Calculated properties

formula	space group	system	method	V/N [Å3/atom]
CaIrCoSi2	I-4m2	-	optB88-vdW	16.2
NaLi2AlF6	R-3	-	WC	10.8
ordered GaSb0.5P0.5	No. 122	-	SevenNet-l3i5 (machine-learned potential)	24.9
lithium indium ditelluride	No. 164	-1.5% uniaxial strain along [11-20]	DFT-LDA	25.1
NiPdAg2O4	P2/m	+2% biaxial strain in the (001) plane	DFT (PBEsol)	12.6
CHf2N	No. 58	-	r2SCAN meta-GGA	12.1
Al2Co3Zr	No. 123	-	HSE06 hybrid DFT	12.6
AuBi3Cu	No. 11	-	HSE06 hybrid DFT	25.6
Pb2Ge3SeTe4	Imm2	-	PET-OMat-S (machine-learned potential)	31.0
PbSeSn3Te3	No. 38	-	PET-OMAD-S (machine-learned potential)	30.4
BiRuTa	No. 216	-	DFT (PBEsol)	20.2
PbS2Se2Sn5Te2	No. 38	-	DFT (PBEsol)	27.5
CsRb3AuBr3	Amm2	-	DFT (PBEsol)	41.7
NaLiSn2I6	R3	-	HISS+SOC	39.9
C3Mg2N6Zn	No. 12	at 16 GPa	BEEF-vdW	9.6
ordered MgSnP1.5As0.5	No. 5	+0.75% biaxial strain in the (001) plane	r2SCAN meta-GGA	25.9